Computed values

SevenNet-l3i5 (machine-learned potential) predicts that a neutral missing Cu atom (V_{Cu}) in copper(II) oxide (CuO) [I4/m, no. 87] (32-atom host supercell, O-rich regime) has a formation energy of 0.01 eV.
hybrid DFT (HSE06) gives a neutral Sc-on-Al antisite defect (Sc_{Al}) in Sc₂InAlN₄ [P4/mmm, no. 123] (32-atom simulation cell, with respect to the elemental phases) (remark: doubtful: it includes the strain energy of another functional's geometry) a formation energy of -2.25 eV.
DFT (PBEsol) predicts that a neutral missing O atom (V_{O}) in Zr₆NO₂ [Pnnm, no. 58] (36-atom simulation cell, with respect to the elemental phases) has a formation energy of 5.70 eV.
DFT (r2SCAN) gives a neutral Ir vacancy (site 1 of 3) in Hf2Ir5Pt [Pbam] (32-atom cell, from the pure elements) a formation energy of 2.90 eV.